We ran HSE06+D3(BJ)//r2SCAN+rVV10 on a lone Sb ad-atom directly on GaAs(110), with no layer in between (remark: not checked against measurements) and found that its adsorption energy referenced to the isolated gas-phase atom (negative if bound) is -2.078 eV. We ran PBEsol on a single H adatom on bare InAs(110) (remark: not checked against measurements) and found that its adsorption energy referenced to the isolated gas-phase atom (negative if bound) is -1.808 eV. When an isolated Mn atom on a single MoTe2 layer is calculated with r2SCAN+rVV10 (remark: this method missed its lab check on metal adatoms), the adsorption energy referenced to the isolated gas-phase atom (negative if bound) is -0.873 eV. When a germanium adatom on hafnium (0001) is calculated with PBEsol (remark: not checked against measurements), the adsorption energy referenced to the isolated gas-phase atom (negative if bound) is -4.923 eV. When a single C adatom on bare RuAl(110) is calculated with r2SCAN+rVV10 (remark: not checked against measurements; the program warned about an electronic state; the slab's magnetism may be an artefact), the adsorption energy referenced to the isolated gas-phase atom (negative if bound) is -7.532 eV. We ran r2SCAN+rVV10 on a tin adatom on tungsten (211) (remark: this method missed its lab check on metal adatoms; the program warned about an electronic state; the slab's magnetism may be an artefact) and found that its adsorption energy referenced to the isolated gas-phase atom (negative if bound) is -5.425 eV. We ran rev-vdW-DF2 on a single Hf adatom on bare tetragonal W2N(001), of the β-Mo2N type (remark: the same calculation in r2SCAN+rVV10 missed its lab check on metal adatoms; the adatom is metastable, as it's lower once it enters or rearranges the surface; the surface is metastable, as it has a lower form) and found that its adsorption energy referenced to the isolated gas-phase atom (negative if bound) is -6.075 eV. We ran r2SCAN+rVV10 on a single Co adatom on Ta(110) with Bi in a quarter of its top layer (remark: this method missed its lab check on metal adatoms; the adatom is metastable, as it's lower once it enters or rearranges the surface; probably depends on the cell's size; functionals disagree on its spin; the added element's arrangement is assumed) and found that its adsorption energy referenced to the isolated gas-phase atom (negative if bound) is -4.095 eV. When a lone Hf ad-atom directly on MgO(100), with no layer in between is calculated with PBEsol (remark: the same calculation in r2SCAN+rVV10 missed its lab check on metal adatoms), the adsorption energy referenced to the isolated gas-phase atom (negative if bound) is -2.196 eV. We ran rev-vdW-DF2 on atomic Hf on a single SnS2 sheet (1T polytype, isolated adatom) (remark: the same calculation in r2SCAN+rVV10 missed its lab check on metal adatoms) and found that its adsorption energy referenced to the isolated gas-phase atom (negative if bound) is -6.992 eV. When a single H adatom on bare TiC(100) is calculated with r2SCAN+rVV10 (remark: not checked against measurements), the adsorption energy referenced to the isolated gas-phase atom (negative if bound) is -2.872 eV. We ran r2SCAN+rVV10 on an isolated Sb adatom on the clean, W-terminated WC(0001) surface (remark: not checked against measurements) and found that its adsorption energy referenced to the isolated gas-phase atom (negative if bound) is -4.636 eV.